We ran PBE on Hf4CoCu [C2/m, monoclinic] (-0.75% uniaxial strain parallel to [010]) and found that its net magnetic moment is 0.12 μB/atom.
When NiPt [Pm-3m] is calculated with PBEsol, the density of states within about 0.2 eV of the Fermi level is 1.620 states/eV per atom.
We ran LDA on InTe [P63/mmc] and found that its lowest optical phonon at the zone centre (negative if imaginary) is 18.50 cm⁻¹.
When C (carbon) [Fd-3m, cubic] (+1% equibiaxial strain in (111), other strain components zero) is calculated with r2SCAN+D3(BJ), the energy relative to the unstrained cell is 4.097 meV/atom and the mean in-plane stress, positive in tension is 12.47 GPa.
We ran PET-OMat-S (machine-learned potential) on L11 NiCu [R-3m, rhombohedral] and found that its formation energy is 0.01 eV/atom.
We ran PBEsol on In3GaO6 [R3, rhombohedral] (biaxially strained by -1% in the (0001) plane) (remark: doubtful) and found that its hole mass (harmonic mean over directions) is 1.550 m_e.
When MnZn [Pm-3m, cubic] is calculated with LDA, the elastic constant C12 is 156.2 GPa, the elastic constant C44 is 132.4 GPa, the largest spin moment on one atom is 2.603 μB and the Poisson's ratio (Hill average) is 0.365. As measured, Mn0.50Zn0.50 (alloy, β1, CsCl type, Pm-3m) has an ordered moment of 3.4 μB (for Mn, canted, total Mn moment, neutron diffraction).
We ran vdW-DF2 on Ge6SiC3 [R3m, rhombohedral] and found that its computed band gap is 0.00 eV.